Computed values

| crystal | symmetry | case | method | remark | result |
|---|---|---|---|---|---|
| Pt3CuAl6 | P3m1 | (11-20) surface, 8.4 Å film | LDA | doubtful | density of states within about 0.2 eV of the Fermi level 0.379 states/eV per atom |
| (100) SrIrCoB2 surface | No. 119 | film thickness 7.5 Å | PBEsol | doubtful | density of states within about 0.2 eV of the Fermi level 0.418 states/eV per atom |
| (10-10) AlGeO3 surface | No. 162 | film thickness 12.6 Å | MACE-MPA-0 (machine-learned potential) | - | surface energy 1.02 J/m² |
| (11-20) PbCd2STe2 surface | No. 156 | film thickness 7.0 Å | HSE06 | - | mean distance to the nearest neighbour 2.693 Å; distance between the film's outermost nuclei 4.896 Å; shortest distance between two atoms 2.504 Å |
| (100) FrCdP surface | No. 129 | film thickness 6.7 Å | mBEEF | doubtful: it includes the strain energy of another functional's geometry | surface energy 0.34 J/m² |
| (110) cobalt monoboride surface | No. 62 | film thickness 3.9 Å | r2SCAN | - | density of states within about 0.2 eV of the Fermi level 0.424 states/eV per atom; spin polarisation near the Fermi level -67.26 %; largest spin moment on one atom 1.252 μB |
| Y3Ir | No. 62 | - | PBEsol | - | volume 26.0 Å³ per atom |
| K2Na2SSe | No. 99 | - | r2SCAN+D4 | - | calculated widest gap near the Fermi level 2.873 eV; calculated gap between filled and empty levels 2.873 eV |
| Sr3CoIrO6 | No. 167 | Rh_Ir, sublattice concentration 1/4 | r2SCAN | - | lattice constant a 9.606 Å; lattice constant c 11.01 Å; mean distance from the doped site to its 6 nearest neighbours 2.039 Å; change in volume per atom -0.268 % |
| (10-10) ScRuIn surface | No. 189 | film thickness 10.9 Å | LDA | doubtful: it includes the strain energy of another functional's geometry | surface energy 1.71 J/m² |
| MgC2 | P42/mnm | - | r2SCAN | - | volume 12.7 Å³ per atom |
| (110) CsAlSe2 surface | No. 40 | film thickness 13.8 Å | HSE06 | - | mean distance to the nearest neighbour 2.648 Å; distance between the film's outermost nuclei 13.02 Å; shortest distance between two atoms 2.206 Å |
| La3Rh2In3 | No. 157 | - | MS-PBEl | - | density of states within about 0.4 eV of the Fermi level 0.739 states/eV per atom |
| Fe5Co3 | I4/mmm | - | HISS | - | net magnetic moment 2.43 μB per atom |
| ScAu | - | thin (110)-oriented layer, thickness ~14 Å, Ti replacing the outermost Sc atoms | PBEsol | - | net magnetic moment 0.31 μB per atom |
| Cd4As3P5 | No. 1 | - | AM05 | doubtful: it includes the strain energy of another functional's geometry | energy of mixing from CdP2 and CdAs2 in the Pna21 structure 23.60 meV/atom |
| Sb2STe2 | - | ultrathin sheet | r2SCAN | doubtful | electron affinity 4.53 eV |
| (001) ZnVO3 surface | No. 2 | film thickness 10.0 Å | r2SCAN | - | largest spin moment on one atom 0.816 μB |
| TlCu3Se2 | - | thin (100)-oriented layer, thickness ~14 Å, S replacing the outermost Se atoms | optPBE-vdW | - | electron affinity 3.90 eV |
| (110) Sc2CrF8 surface | No. 12 | film thickness 15.3 Å | HSE06 | - | electron affinity 3.59 eV |
| Al8NP7 | P-4m2 | neutral P-on-N antisite, 64-atom cell | DD-RSH-CAM | - | calculated widest gap near the Fermi level 1.937 eV; calculated gap between filled and empty levels 1.937 eV |
| barium nickel trioxide | No. 186 | Co_Ni, sublattice concentration 1/6 | HSE06 | - | calculated gap between filled and empty levels 2.503 eV; net spin moment of the cell 1 μB; largest spin moment on one atom 0.967 μB |
| CaPtIn5 | No. 123 | Co_Pt, sublattice concentration 1/4 | PBEsol | - | substitution energy 1.42 eV |
| Ru3Ni | P-6m2 | - | SevenNet-0 (machine-learned potential) | - | formation energy 0.11 eV per atom |